At the DFT (PBEsol) level, the (10-10) surface of U<sub>4</sub>ReOsAl<sub>6</sub> [P-3m1] (d<sub>slab</sub> = 4.5 Å) shows a density of states within about 0.2 eV of the Fermi energy of 1.586 states/eV per atom, a spin polarization ratio near the Fermi energy of 29.50 % and a maximum site-projected spin moment of 1.049 μB.
At the HSEsol level, a neutral missing strontium atom (VSr) (site 1 of 2) in Sr<sub>3</sub>ScTi<sub>2</sub>O<sub>9</sub> [P-3m1] (cell size N<sub>atoms</sub> = 30) shows a density of states within about 0.4 eV of the Fermi energy of 0.423 states/eV per atom.
At the DFT-LDA level, a neutral interstitial hydrogen atom (H<sub>i</sub>) in YAu<sub>8</sub>Al<sub>4</sub> [C2/m] (26-atom supercell, elemental reference states) (remark: doubtful: it includes the strain energy of another functional's geometry) shows an E<sub>form</sub> of 0.29 eV.
At the r2SCAN+SOC level, YPd2Ge2 [I4/mmm] shows a density of states within about 0.2 eV of the Fermi energy of 0.480 states/eV per atom.
At the hybrid DFT (HSE06) level, Au substituting for In in Ti3In [Pm-3m] (1 in 8) shows a density of states within about 0.4 eV of the Fermi energy of 0.856 states/eV per atom.
According to optB88-vdW, Ba5Sr4Ca4 [P-1] has a density of states within about 0.4 eV of the Fermi energy of 1.445 states/eV per atom.
According to r2SCAN+rVV10, Mn<sub>13</sub>Fe<sub>3</sub> [Amm2] has a density of states within about 0.4 eV of the Fermi energy of 0.716 states/eV per atom, a spin polarization ratio near the Fermi energy of -57.06 % and a maximum site-projected spin moment of 3.823 μB.
According to DFT (PBEsol), a neutral missing potassium atom (VK) in KMnCl<sub>3</sub> [I4/mcm] (cell size N<sub>atoms</sub> = 30) (remark: doubtful) has a net spin magnetisation per cell of 0.078 μB and a maximum site-projected spin moment of 4.228 μB.